{"formula": "GaIn5Se3S3", "sg": "P3m1", "case": "Si incorporated on the Ga sublattice (Si_Ga), sublattice concentration 1/4", "xc": "rVV10", "remark": "doubtful", "total spin magnetic moment of the cell [μ_B]": 0.134, "largest on-site spin moment [μ_B]": 0.015}